First-principles data

rhombohedral Bi, p-type carriers
functional: HSE06 + SOC
Seebeck coefficient at 300 K (doping 1e+18 per cm³): -74 μV/K
Seebeck coefficient at 300 K (doping 1e+19 per cm³): -35 μV/K
Seebeck coefficient at 300 K (doping 1e+20 per cm³): 151 μV/K
Seebeck coefficient at 300 K (doping 1e+21 per cm³): 73 μV/K

cubic vacancy-ordered double perovskite Rb2SnI6, electron transport
functional: r²SCAN + SOC
remark: The undoped crystal's own electrons and holes change the coefficient by 10 μV/K or more up to 10¹⁸ per cm³ at 300 K, up to 10¹⁹ at 600 K and up to 10¹⁹ at 900 K, and the second set's often at heavier doping and lower temperature too. Those values hang on the gap, and on giving electrons and holes the same relaxation time. r2SCAN usually makes a gap too narrow. HSE06 gives these bands a gap of 0.56 eV
Seebeck coefficient at 300 K (doping 1e+18 per cm³): -216 μV/K
Seebeck coefficient at 300 K (doping 1e+19 per cm³): -140 μV/K
Seebeck coefficient at 300 K (doping 1e+20 per cm³): -42 μV/K

BaS3 in P21212, no. 18, electron transport
functional: HSE06 + SOC
Seebeck coefficient at 300 K (doping 1e+18 per cm³): -434 μV/K
Seebeck coefficient at 300 K (doping 1e+19 per cm³): -241 μV/K
Seebeck coefficient at 300 K (doping 1e+20 per cm³): -86 μV/K
Seebeck coefficient at 300 K (doping 1e+21 per cm³): -28 μV/K

Ba2CaWO6 in I4/m, no. 87, electron transport
functional: r²SCAN + SOC
Seebeck coefficient at 300 K (doping 1e+18 per cm³): -589 μV/K
Seebeck coefficient at 300 K (doping 1e+19 per cm³): -392 μV/K
Seebeck coefficient at 300 K (doping 1e+20 per cm³): -207 μV/K
Seebeck coefficient at 300 K (doping 1e+21 per cm³): -72 μV/K